Calculated properties

* ordered Ga0.125Al0.875N (Cm), Mn substituting for Al, atomically ordered alloy, substitution at the 4b Wyckoff site, 4 neighbouring N atoms, average site–N distance 1.89 Å: hybrid DFT (HSE06) nearest-neighbor Mn-N distance (charge state +2) 1.79 Å, off-centre displacement of the Mn atom at charge +2 0.01 Å, nearest-neighbor Mn-N distance (charge state +1) 1.87 Å, off-centre displacement of the Mn atom at charge +1 0.04 Å, nearest-neighbor Mn-N distance (charge state 0) 1.91 Å, off-centre displacement of the Mn atom at charge 0 0.02 Å